{"formula": "Au2Sb", "sg": "Fm-3m, #225", "xc": "OFR2", "volume [A^3/atom]": 23}